DFT results

MoPtAl2 [P4/mmm], (001) biaxial strain, ε = -1% by PBEsol => near-Fermi-level density of states (DOS, window half-width ≈ 0.2 eV) 0.695 states/eV per atom, average vF 3.434 10⁵ m/s, strain energy 1.081 meV/atom, mean biaxial stress (tension positive) -1.049 GPa
Ba2Au [P-3m1], +1.5% shear strain between [11-20] and [0001] by PBEsol (remark: without LO-TO splitting) => highest phonon wavenumber at q = 0 (without LO–TO splitting) 90 cm-1
AlGaS2 [Cm] by HSE06+D3(BJ) => compression modulus 35 GPa
PdAu4Sn [C2/m], (010) biaxial strain, ε = +1.5% by optB86b-vdW => near-Fermi-level density of states (DOS, window half-width ≈ 0.2 eV) 0.356 states/eV per atom